- Ag5Al, (11-20) surface slab, about 9 Å thick ({110} on the underlying cubic axes), with Au for the outermost Ag: DFT-PBEsol average nearest-neighbor distance 2.709 angstrom, geometric thickness (center to center of the outermost atoms) 7.321 angstrom
- ordered Hf0.5Ti0.5TaSe4 [Cm], atomically thin sheet, 2 layers: r2SCAN+D3(BJ) workfunction 5.10 eV
- RhNiGe [F-43m]: DFT (r2SCAN) bulk modulus K 184 GPa
- HfV2MoO10 [Pmn21]: DFT (r2SCAN) enthalpy of formation -2.65 eV/atom
- Hf2TaS5Te [P3m1], P substituting for S (site 4 of 5), 1 in 20: r2SCAN+D3(BJ) density of states within about 0.4 eV of the Fermi energy 0.358 states/eV per atom
- Mg2Cd4S2TeSe3 [C2]: DFT (r2SCAN) average volume per atom 22.3 Å^3/atom
- CuO [P42/mmc], Pd replacing Cu (Pd_{Cu}), 25% Pd: PBEsol+DMFT largest screened d-shell local moment in the paramagnetic phase 0.863 Bohr magnetons, maximum instantaneous local moment of a d shell 0.950 Bohr magnetons
- ordered CdSn0.5Si0.5O3 [R3], neutral Cd-on-Sn antisite defect (Cd_{Sn}), 40-atom cell: DFT (r2SCAN) calculated max. energy gap near E_F 1.554 eV, calculated energy of the lowest unoccupied state relative to the highest occupied state 0.582 eV
- VWSn [I4/mmm], (110)-oriented surface, 4.5 Å film: WC (remark: doubtful: it includes the strain energy of another functional's geometry) surface energy σ 2.05 J m-2
- Ca2LaAg2Ge2, (11-20) film, about 11 Å thick (on the ordered crystal's own axes), with Li for the outermost Ag: DFT-PBEsol average nearest-neighbor distance 2.782 angstrom, geometric thickness (center to center of the outermost atoms) 9.768 angstrom, distance from a substituted site to the nearest host atom in the film 2.583 angstrom
- Mg3BN3 [P4/mmm], C replacing B (C_{B}), 1 in 8: DFT-PBEsol energy of substitution 2.80 eV
- NaLiMnBr2Cl2 [Pm]: hybrid DFT (HSE06) calculated bandgap 4.71 eV
- Zr4WGe3 [I4/mcm]: DFT-PBEsol Debye characteristic temperature from elastic data 378.8 K
- MnGaAlO4 [Cmcm], neutral Ga-on-Mn antisite defect (Ga_{Mn}), 28-atom cell: TM (remark: not the ground state; doubtful: the moment doesn't fit the electron count, so bands are partly filled on this k-mesh) total magnetic moment per cell 15 Bohr magnetons, maximum local spin moment 4.505 Bohr magnetons
- LaYNiCu [Amm2]: DFT (r2SCAN) average volume per atom 22.3 Å^3/atom
- ordered Mg0.125Zn0.875S0.625Se0.375 [P3m1], neutral S-on-Se antisite defect (S_{Se}) (site 3 of 3), 48-atom cell, from the pure elements: r2SCAN+rVV10 formation energy -0.44 eV
- CoAg3Cu2 [C2/m], (100)-oriented surface, 16.4 Å film: MACE-MPA-0 (machine-learned potential) surface energy σ 0.98 J m-2
- trirutile Ta2VO6, (100)-oriented surface, 7.1 Å film: DFT (r2SCAN) (remark: not the ground state) average nearest-neighbor distance 1.921 angstrom, distance between the top and bottom atomic planes of the slab 6.791 angstrom, minimum interatomic distance 1.843 angstrom
- chalcopyrite-type ZnSiP2, Ru replacing Zn (Ru_{Zn}), 10% Ru: r2SCAN+rVV10 total magnetic moment per cell 2 Bohr magnetons, maximum local spin moment 0.797 Bohr magnetons
- Ru2B3 [P63/mmc]: DFT (r2SCAN) density of states within about 0.4 eV of the Fermi energy 0.201 states/eV per atom
- ordered Ge0.5Si5.5C [R3m], P replacing C (P_{C}) (site 1 of 2), 1 in 6: r2SCAN+D3(BJ)-ATM energy of substitution -2.00 eV
- ordered Pt2Ge0.2Si0.8 [C2/m], (100)-oriented surface, 10.2 Å film: MS1 density of states within about 0.2 eV of the Fermi energy 0.350 states/eV per atom
- BaSrCdAs2 [Cmc21], (100)-oriented surface, 4.5 Å film: hybrid DFT (HSE06) E_vac − E_VBM 2.89 eV
- MoN [P63/mmc], O replacing N (O_{N}), 6.25% O: MS2 density of states within about 0.4 eV of the Fermi energy 0.435 states/eV per atom